{"compound": "rhombohedral FrTlI2", "space_group": "R-3m", "method": "r2SCAN+rVV10", "field gradient Vzz (Fr) [×10²¹ V/m²]": -9.78, "field gradient's asymmetry (Fr)": 0.00, "field gradient Vzz (Tl) [×10²¹ V/m²]": 2.52, "field gradient's asymmetry (Tl)": 0.00, "field gradient Vzz (I) [×10²¹ V/m²]": -0.34, "field gradient's asymmetry (I)": 0.00}
{"compound": "monoclinic MgZnGa", "space_group": "C2/m", "method": "r2SCAN", "field gradient Vzz (Mg) [×10²¹ V/m²]": 0.25, "field gradient's asymmetry (Mg)": 0.70, "quadrupole coupling size (Mg) [MHz]": 1.18, "highest NQR line (Mg) [MHz]": 0.329, "field gradient Vzz (Zn) [×10²¹ V/m²]": 3.73, "field gradient's asymmetry (Zn)": 0.28}
{"compound": "cubic CuNi2Te4", "space_group": "Fd-3m", "method": "r2SCAN", "field gradient Vzz (Cu) [×10²¹ V/m²]": 0.00, "field gradient Vzz (Ni) [×10²¹ V/m²]": -1.78, "field gradient's asymmetry (Ni)": 0.00, "quadrupole coupling size (Ni) [MHz]": 6.99, "highest NQR line (Ni) [MHz]": 3.49}
{"compound": "orthorhombic PtSiS", "space_group": "Pbca", "method": "r2SCAN", "field gradient Vzz (Si) [×10²¹ V/m²]": 3.71, "field gradient's asymmetry (Si)": 0.39, "field gradient Vzz (S) [×10²¹ V/m²]": 2.06, "field gradient's asymmetry (S)": 0.73, "quadrupole coupling size (S) [MHz]": 3.45, "highest NQR line (S) [MHz]": 1.87}
{"compound": "monoclinic Ca2W2N5", "space_group": "C2/m", "method": "r2SCAN", "field gradient Vzz (Ca) [×10²¹ V/m²]": 4.18, "field gradient's asymmetry (Ca)": 0.02, "quadrupole coupling size (Ca) [MHz]": 4.12, "highest NQR line (Ca) [MHz]": 0.883, "field gradient Vzz (W) [×10²¹ V/m²]": 28.6, "field gradient's asymmetry (W)": 0.39}
{"compound": "orthorhombic TlNCl", "space_group": "Immm", "method": "r2SCAN+rVV10", "field gradient Vzz (Tl) [×10²¹ V/m²]": -6.21, "field gradient's asymmetry (Tl)": 0.42, "field gradient Vzz (N) [×10²¹ V/m²]": -11.4, "field gradient's asymmetry (N)": 0.04, "quadrupole coupling size (N) [MHz]": 5.65, "highest NQR line (N) [MHz]": 4.28}
{"compound": "TaPd3Au2", "space_group": "Cmmm", "method": "r2SCAN", "field gradient Vzz (Ta) [×10²¹ V/m²]": 4.55, "field gradient's asymmetry (Ta)": 0.53, "quadrupole coupling size (Ta) [MHz]": 349, "highest NQR line (Ta) [MHz]": 72.5}
{"compound": "monoclinic La2Y2Mg", "space_group": "C2/m", "method": "r2SCAN", "field gradient Vzz (La) [×10²¹ V/m²]": 9.49, "field gradient's asymmetry (La)": 0.19, "quadrupole coupling size (La) [MHz]": 47.3, "highest NQR line (La) [MHz]": 10.1, "field gradient Vzz (Y) [×10²¹ V/m²]": -4.43, "field gradient's asymmetry (Y)": 0.20}
{"compound": "monoclinic Li2ZrGeSe4", "space_group": "P2/m", "method": "r2SCAN", "field gradient Vzz (Zr) [×10²¹ V/m²]": -5.53, "field gradient's asymmetry (Zr)": 0.02, "quadrupole coupling size (Zr) [MHz]": 23.5, "highest NQR line (Zr) [MHz]": 7.06, "field gradient Vzz (Ge) [×10²¹ V/m²]": 1.79, "field gradient's asymmetry (Ge)": 0.01}
{"compound": "monoclinic SrIn2I8", "space_group": "C2/m", "method": "r2SCAN+rVV10", "field gradient Vzz (Sr) [×10²¹ V/m²]": -1.21, "field gradient's asymmetry (Sr)": 0.17, "quadrupole coupling size (Sr) [MHz]": 8.94, "highest NQR line (Sr) [MHz]": 1.49, "field gradient Vzz (In) [×10²¹ V/m²]": -5.05, "field gradient's asymmetry (In)": 0.54}
{"compound": "tetragonal Y2NbIr4Ge3", "space_group": "P-4m2", "method": "r2SCAN", "field gradient Vzz (Y) [×10²¹ V/m²]": 2.29, "field gradient's asymmetry (Y)": 0.70, "field gradient Vzz (Nb) [×10²¹ V/m²]": 1.85, "field gradient's asymmetry (Nb)": 0.00, "quadrupole coupling size (Nb) [MHz]": 14.3, "highest NQR line (Nb) [MHz]": 2.39}
{"compound": "tetragonal AgAu2SnTe4", "space_group": "I-42m", "method": "r2SCAN+rVV10", "field gradient Vzz (Ag) [×10²¹ V/m²]": 1.38, "field gradient's asymmetry (Ag)": 0.00, "field gradient Vzz (Sn) [×10²¹ V/m²]": -0.03, "field gradient Vzz (Te) [×10²¹ V/m²]": 32.6, "field gradient's asymmetry (Te)": 0.42}
{"compound": "monoclinic BaInNbO5", "space_group": "C2/c", "method": "r2SCAN", "field gradient Vzz (Ba) [×10²¹ V/m²]": 17.8, "field gradient's asymmetry (Ba)": 0.43, "quadrupole coupling size (Ba) [MHz]": 102, "highest NQR line (Ba) [MHz]": 52.3, "field gradient Vzz (In) [×10²¹ V/m²]": 4.07, "field gradient's asymmetry (In)": 0.34}
{"compound": "Fe2Pd5Pt5", "space_group": "C2/m", "method": "r2SCAN", "field gradient Vzz (Fe) [×10²¹ V/m²]": 1.49, "field gradient's asymmetry (Fe)": 0.73}
{"compound": "rhombohedral Sr2BN2Br", "space_group": "R-3m", "method": "r2SCAN", "field gradient Vzz (Br) [×10²¹ V/m²]": 2.92, "field gradient's asymmetry (Br)": 0.00, "quadrupole coupling size (Br) [MHz]": 21.8, "highest NQR line (Br) [MHz]": 10.9}
{"compound": "orthorhombic KBi3O4Br2", "space_group": "Amm2", "method": "r2SCAN", "field gradient Vzz (K) [×10²¹ V/m²]": 0.55, "field gradient's asymmetry (K)": 0.44, "quadrupole coupling size (K) [MHz]": 0.807, "highest NQR line (K) [MHz]": 0.416, "field gradient Vzz (O) [×10²¹ V/m²]": -7.60, "field gradient's asymmetry (O)": 0.23}
{"compound": "trigonal Pr2O2(CN2)", "space_group": "P-3m1", "method": "r2SCAN", "field gradient Vzz (C) [×10²¹ V/m²]": -4.13, "field gradient's asymmetry (C)": 0.00, "field gradient Vzz (O) [×10²¹ V/m²]": -0.45, "field gradient's asymmetry (O)": 0.00, "quadrupole coupling size (O) [MHz]": 0.281, "highest NQR line (O) [MHz]": 0.084}
{"compound": "orthorhombic MgAu6Al5", "space_group": "Cmmm", "method": "r2SCAN", "field gradient Vzz (Mg) [×10²¹ V/m²]": -0.18, "field gradient's asymmetry (Mg)": 0.44, "quadrupole coupling size (Mg) [MHz]": 0.887, "highest NQR line (Mg) [MHz]": 0.257}
{"compound": "monoclinic Rb3Sr2BiO6", "space_group": "C2/m", "method": "r2SCAN", "field gradient Vzz (Sr) [×10²¹ V/m²]": 9.59, "field gradient's asymmetry (Sr)": 0.04, "quadrupole coupling size (Sr) [MHz]": 70.7, "highest NQR line (Sr) [MHz]": 11.8, "field gradient Vzz (Bi) [×10²¹ V/m²]": 4.85, "field gradient's asymmetry (Bi)": 0.19}
{"compound": "CsRbVS3", "space_group": "C2/m", "method": "r2SCAN+rVV10", "field gradient Vzz (Cs) [×10²¹ V/m²]": 2.46, "field gradient's asymmetry (Cs)": 0.13, "quadrupole coupling size (Cs) [MHz]": 0.204, "highest NQR line (Cs) [MHz]": 0.044, "field gradient Vzz (Rb) [×10²¹ V/m²]": -2.29, "field gradient's asymmetry (Rb)": 0.85}
{"compound": "V2Pd8Si", "space_group": "Immm", "method": "r2SCAN", "field gradient Vzz (V) [×10²¹ V/m²]": -1.85, "field gradient's asymmetry (V)": 0.46, "quadrupole coupling size (V) [MHz]": 2.33, "highest NQR line (V) [MHz]": 0.489, "field gradient Vzz (Si) [×10²¹ V/m²]": 3.58, "field gradient's asymmetry (Si)": 0.52}
{"compound": "monoclinic La3NiIn", "space_group": "C2/m", "method": "r2SCAN", "field gradient Vzz (Ni) [×10²¹ V/m²]": 9.69, "field gradient's asymmetry (Ni)": 0.77, "quadrupole coupling size (Ni) [MHz]": 37.9, "highest NQR line (Ni) [MHz]": 20.8, "field gradient Vzz (In) [×10²¹ V/m²]": 7.34, "field gradient's asymmetry (In)": 0.85}
{"compound": "monoclinic C7H20Cl3CoN4O5", "space_group": "Pc", "method": "r2SCAN+rVV10", "field gradient Vzz (Co) [×10²¹ V/m²]": 7.98, "field gradient's asymmetry (Co)": 0.08, "quadrupole coupling size (Co) [MHz]": 81.1, "highest NQR line (Co) [MHz]": 17.4}
{"compound": "monoclinic Sr2Ag2RuO6", "space_group": "C2/m", "method": "r2SCAN", "field gradient Vzz (Ag) [×10²¹ V/m²]": -20.1, "field gradient's asymmetry (Ag)": 0.09, "field gradient Vzz (Sr) [×10²¹ V/m²]": 6.60, "field gradient's asymmetry (Sr)": 0.13, "quadrupole coupling size (Sr) [MHz]": 48.7, "highest NQR line (Sr) [MHz]": 8.10}
{"compound": "orthorhombic Y2InSi2", "space_group": "Pbam", "method": "r2SCAN", "field gradient Vzz (In) [×10²¹ V/m²]": -7.67, "field gradient's asymmetry (In)": 0.38, "quadrupole coupling size (In) [MHz]": 143, "highest NQR line (In) [MHz]": 23.6}
{"compound": "Na5AgGe2S7", "space_group": "C2/c", "method": "r2SCAN", "field gradient Vzz (Ag) [×10²¹ V/m²]": 9.37, "field gradient's asymmetry (Ag)": 0.10, "field gradient Vzz (Ge) [×10²¹ V/m²]": 5.38, "field gradient's asymmetry (Ge)": 0.08, "quadrupole coupling size (Ge) [MHz]": 25.5, "highest NQR line (Ge) [MHz]": 4.24}
{"compound": "MnRhGa2", "space_group": "P4/mmm", "method": "r2SCAN", "field gradient Vzz (Mn) [×10²¹ V/m²]": 1.86, "field gradient's asymmetry (Mn)": 0.84, "quadrupole coupling size (Mn) [MHz]": 14.8, "highest NQR line (Mn) [MHz]": 4.03, "field gradient Vzz (Rh) [×10²¹ V/m²]": 6.03, "field gradient's asymmetry (Rh)": 0.07}
{"compound": "Ba2CeS4", "space_group": "Pbam", "method": "r2SCAN+rVV10", "field gradient Vzz (Ba) [×10²¹ V/m²]": -7.46, "field gradient's asymmetry (Ba)": 0.49, "quadrupole coupling size (Ba) [MHz]": 42.6, "highest NQR line (Ba) [MHz]": 22.1, "field gradient Vzz (Ce) [×10²¹ V/m²]": 13.0, "field gradient's asymmetry (Ce)": 0.69}
{"compound": "trigonal Rb3Am(PO4)2", "space_group": "P-3m1", "method": "r2SCAN", "field gradient Vzz (P) [×10²¹ V/m²]": -2.82, "field gradient's asymmetry (P)": 0.00}
{"compound": "rhombohedral CsBrF2", "space_group": "R-3m", "method": "r2SCAN", "field gradient Vzz (Cs) [×10²¹ V/m²]": 12.2, "field gradient's asymmetry (Cs)": 0.00, "quadrupole coupling size (Cs) [MHz]": 1.01, "highest NQR line (Cs) [MHz]": 0.217, "field gradient Vzz (Br) [×10²¹ V/m²]": 145, "field gradient's asymmetry (Br)": 0.00}
{"compound": "orthorhombic Ca2FeRh2", "space_group": "Immm", "method": "r2SCAN", "field gradient Vzz (Rh) [×10²¹ V/m²]": -8.66, "field gradient's asymmetry (Rh)": 0.50}
{"compound": "rhombohedral CaCuZnAl", "space_group": "R3m", "method": "r2SCAN", "field gradient Vzz (Al) [×10²¹ V/m²]": 3.17, "field gradient's asymmetry (Al)": 0.00, "quadrupole coupling size (Al) [MHz]": 11.2, "highest NQR line (Al) [MHz]": 3.37}